Crystal, Space group, Case, Theory, Remark, Result
RhCuAl2, P4mm, -, PBE, -, volume per atom 14.0 Å³/atom
Ag4AsI, I4/mmm, -, revTPSS, -, volume per atom 22.4 Å³/atom
ordered Sn0.25Si0.25Ge0.5, P3m1, -, MACE-MPA-0 (machine-learned potential), -, formation energy from the elements 0.08 eV/atom
Al3AsP2, I-4m2, -, PET-OMat-S (machine-learned potential), without LO-TO splitting, ω_max(Γ) 432 cm-1
MgHgZnTe3, Cm, -, SevenNet-0 (machine-learned potential), -, volume per atom 33.5 Å³/atom
ScInN2, P3m1, -, PBE0, -, theoretical band gap Eg 3.03 eV
TaNb4VN6, P-6, -, r2SCAN, -, lattice parameter along the a axis 5.178 Å; unit cell dimension c 5.731 Å; density ρ 8.579 g/cm³; mean NN distance 2.072 Å; minimum first-shell coordination distance d_min of Nb 2.037 Å; maximum first-shell bond length around niobium 2.148 Å
orthorhombic InS, Pnnm, -, PBEsol, -, K0 33 GPa
ordered In0.2Ga0.6Al0.2P0.2As0.8, Cm, -, PBEsol, -, formation energy from the elements -0.32 eV/atom
MgCd2S2Se, P3m1, -, SevenNet-l3i5 (machine-learned potential), -, formation energy from the elements -0.87 eV/atom
Co7Mo3Nb3, R3m, [0001] axis strained uniaxially by -2%, MACE-MPA-0 (machine-learned potential), -, energy relative to the unstrained structure 4.565 meV atom⁻¹; uniaxial stress (tension positive) -5.597 GPa
BiCK2O7P, P21/m, [100] axis strained uniaxially by +3%, PBEsol, -, maximum first-shell bond length around carbon 1.325 Å; average lateral strain -0.882 %
Al3CoTi2, P4mm, at 5 GPa, PBEsol, -, volume per atom 13.9 Å³/atom
ordered CsO3I0.5Br0.5, Cm, -, PBEsol, without LO-TO splitting, ω_max(Γ) 784 cm-1
LiP2YZn, Pmmm, -, PBEsol+SOC, -, average DOS within approximately ±0.2 eV of the Fermi level 0.223 states/eV per atom
HfO8RuTi2, Pm, -, MACE-MPA-0 (machine-learned potential), -, volume per atom 11.3 Å³/atom